Calculations on Sb substituting for Te (site 1 of 2) in Mg3Zn3Se4Te2 (P3m1) (1 in 6) with DFT-PBEsol (remark: doubtful: the moment doesn't fit the electron count, so bands are partly filled on this k-mesh) yield a net spin moment of the cell of 0.527 μB and a largest spin moment on one atom of 0.101 μB.
With HISS, we obtain for the (100) facet of CdPb₄S₅ (Immm) (film thickness 4.1 Å) (remark: doubtful: the cells may differ in a second way, such as a distortion that only some of them made, so their differences needn't come from the stated change) an electron affinity of 2.87 eV.
With PET-OMat-S (machine-learned potential), we obtain for an As-for-Te substitution (site 1 of 4) in a sheet of SnGeSb₄Te₈ (substituted fraction x = 1/16) a substitution energy of 0.66 eV.
Calculations on a Sr-for-Y substitution in AlB2-type yttrium diboride (substituted fraction x = 1/8) with MACE-MPA-0 (machine-learned potential) yield a substitution energy of 2.93 eV.